| Crystal | Symmetry | Theory | Largest spin moment within a sphere [μB] |
|---|---|---|---|
| CrTe$_2$Zr$_6$ | P-62m, #189 | r²SCAN | 2.65 |